[PBEsol] Si3Ge2Sn in P3m1: bulk modulus = 72 GPa